First-principles data

[r2SCAN+rVV10] Si2N2O(110) [Cmc2_1]/HfN(100) [Fm-3m] (remark: an idealized interface; this method failed its lab check): ion-clamped inverse interfacial capacitance C_i⁻¹ = 0.2 m²/F, ΔEOT in the optical (ion-clamped) limit = 0.1 angstrom
[r2SCAN+rVV10] P21 HfZrO4(102) on Fm-3m Ag(111) (remark: an idealized interface; this method failed its lab check): ion-clamped inverse interfacial capacitance C_i⁻¹ = 2.3 m²/F, ΔEOT in the optical (ion-clamped) limit = 0.8 angstrom
[r2SCAN+rVV10] HfO2(111) [Fm-3m] (distorted by relaxation)/Pd(111) [Fm-3m] (remark: an idealized interface; this method failed its lab check): ion-clamped inverse interfacial capacitance C_i⁻¹ = 0.2 m²/F, ΔEOT in the optical (ion-clamped) limit = 0.1 angstrom
[r2SCAN+rVV10] P-3m1 La2O3(0001) on Pm-3m NiAl(111) (remark: carriers leaked into the film; an idealized interface; this method failed its lab check): ion-clamped inverse interfacial capacitance C_i⁻¹ = -2.1 m²/F, ΔEOT in the optical (ion-clamped) limit = -0.7 angstrom